Calculated properties

According to r2SCAN+rVV10, the reaction O-[C3H9Si]* + HfCl4 → O-HfCl3* + [C3H9Si]Cl at a full inhibitor layer of (dimethylamino)trimethylsilane (bound by SiMe3(NMe2) + H* → SiC3H9* + C2H7N; 3.1 per nm²) on monoclinic HfO2(-111) hydroxylated to 2.3 OH/nm² at terminal sites and 2.3 OH/nm² at bridging sites (slab cell with a surface area of 1.31 nm²) (remark: not checked against measurements) has a ΔE, separated reactants → separated products of -0.55 eV.